At the DFT-HSE06 level, Ta₂Cu [P2₁/m] shows a near-Fermi-level density of states (DOS, window half-width ≈ 0.2 eV) of 0.608 states/eV per atom. At the WC level, MoMnAl [I4mm] shows a near-Fermi-level density of states (DOS, window half-width ≈ 0.2 eV) of 0.468 states/eV per atom and an average Fermi velocity of 3.415 10⁵ m/s. According to DFT-r2SCAN, ZrPdGa [P-6m2] (remark: doubtful) has a near-Fermi-level density of states (DOS, window half-width ≈ 0.2 eV) of 0.650 states/eV per atom. At the r2SCAN+SOC level, ZnPt₂Si₂ [C2/m] shows a near-Fermi-level density of states (DOS, window half-width ≈ 0.2 eV) of 0.258 states/eV per atom.